Computed values

orthorhombic GaZrGe (space group #63) by DFT (r2SCAN) => volume per atom 18 A^3/atom
monoclinic WSrN3 (space group #12) by DFT (r2SCAN) => volume per atom 15 A^3/atom
triclinic AgPI3 (space group #2) by r2SCAN+rVV10 => volume per atom 37 A^3/atom
MnVS4 (space group P2/m) by r2SCAN+rVV10 => volume per atom 18 A^3/atom